Calculated properties

- K2CeSnTe4 (space group No. 10): r²SCAN+rVV10 states at Fermi level with spin-orbit coupling 0.60 per eV per atom
- Y3IrSi2 (space group No. 62): r2SCAN meta-GGA states at Fermi level with spin-orbit coupling 0.51 per eV per atom, cohesive energy with spin-orbit coupling 5.58 eV/atom
- Ta3Al2C (space group No. 213): r2SCAN meta-GGA states at Fermi level with spin-orbit coupling 0.30 per eV per atom, cohesive energy with spin-orbit coupling 6.76 eV/atom
- MnPt4Zn3 (space group No. 139): r2SCAN meta-GGA states at Fermi level with spin-orbit coupling 0.20 per eV per atom, cohesive energy with spin-orbit coupling 4.16 eV/atom
- BaMg2PtGa (space group I4mm): r2SCAN meta-GGA states at Fermi level with spin-orbit coupling 0.69 per eV per atom
- Fe3Pt (space group No. 47): r2SCAN meta-GGA states at Fermi level with spin-orbit coupling 0.56 per eV per atom, cohesive energy with spin-orbit coupling 4.91 eV/atom
- Ta2Fe3Pt (space group No. 194): r2SCAN meta-GGA states at Fermi level with spin-orbit coupling 0.93 per eV per atom, cohesive energy with spin-orbit coupling 5.89 eV/atom
- TaFeRhPt (space group No. 47): r2SCAN meta-GGA states at Fermi level with spin-orbit coupling 0.31 per eV per atom, cohesive energy with spin-orbit coupling 6.16 eV/atom
- ScHfRhPt (space group F-43m): r2SCAN meta-GGA states at Fermi level with spin-orbit coupling 0.69 per eV per atom, cohesive energy with spin-orbit coupling 6.16 eV/atom
- Y6SnP3S2 (space group C2/m): r2SCAN meta-GGA states at Fermi level with spin-orbit coupling 0.26 per eV per atom
- PtCuAuZn (space group No. 47): r2SCAN meta-GGA states at Fermi level with spin-orbit coupling 0.20 per eV per atom
- RhAuBi4 (space group C2/c): r²SCAN+rVV10 states at Fermi level with spin-orbit coupling 0.38 per eV per atom
- LaPt4Ga2Al (space group No. 166): r2SCAN meta-GGA states at Fermi level with spin-orbit coupling 0.26 per eV per atom
- Bi4Co6O19 (space group R3): r²SCAN+U states at Fermi level with spin-orbit coupling 0.20 per eV per atom
- NiRhIr2 (space group C2/m): r2SCAN meta-GGA states at Fermi level with spin-orbit coupling 1.02 per eV per atom, cohesive energy with spin-orbit coupling 5.66 eV/atom
- YMgTl (space group P-62m): r2SCAN meta-GGA states at Fermi level with spin-orbit coupling 0.11 per eV per atom
- Pu2Mo3Si4 (space group No. 14): r2SCAN meta-GGA states at Fermi level with spin-orbit coupling 0.83 per eV per atom
- Pd8Sn2Se (space group No. 12): r2SCAN meta-GGA states at Fermi level with spin-orbit coupling 0.39 per eV per atom
- Sr2AuIn (space group P21/m): r2SCAN meta-GGA states at Fermi level with spin-orbit coupling 0.74 per eV per atom
- SrNiSn2 (space group No. 166): r2SCAN meta-GGA states at Fermi level with spin-orbit coupling 0.35 per eV per atom
- MnSbF2 (space group No. 166): r²SCAN+U+rVV10 states at Fermi level with spin-orbit coupling 0.23 per eV per atom
- La2RhIr3Ga4 (space group P-4m2): r2SCAN meta-GGA states at Fermi level with spin-orbit coupling 0.43 per eV per atom
- Tl2Mn2InS6 (space group No. 12): r2SCAN meta-GGA states at Fermi level with spin-orbit coupling 0.33 per eV per atom
- Sc3MnAl3Sn2 (space group P-62m): r2SCAN meta-GGA states at Fermi level with spin-orbit coupling 0.52 per eV per atom
- Zr3Ni2PtZn3 (space group P-62m): r2SCAN meta-GGA states at Fermi level with spin-orbit coupling 0.61 per eV per atom, cohesive energy with spin-orbit coupling 4.51 eV/atom
- PtZn2 (space group No. 63): r2SCAN meta-GGA states at Fermi level with spin-orbit coupling 0.22 per eV per atom, cohesive energy with spin-orbit coupling 3.19 eV/atom
- Ni2AuZn3 (space group No. 123): r2SCAN meta-GGA states at Fermi level with spin-orbit coupling 0.36 per eV per atom
- Sr3PtAu (space group P21/c): r2SCAN meta-GGA states at Fermi level with spin-orbit coupling 0.55 per eV per atom
- Sc4In3Sn (space group No. 51): r2SCAN meta-GGA states at Fermi level with spin-orbit coupling 0.61 per eV per atom
- Y2IrTe (space group No. 166): r²SCAN+rVV10 states at Fermi level with spin-orbit coupling 0.66 per eV per atom
- AuSc6Se3S2 (space group No. 12): r2SCAN meta-GGA states at Fermi level with spin-orbit coupling 0.36 per eV per atom
- Sc2CrAuC (space group P4/mmm): r2SCAN meta-GGA states at Fermi level with spin-orbit coupling 0.38 per eV per atom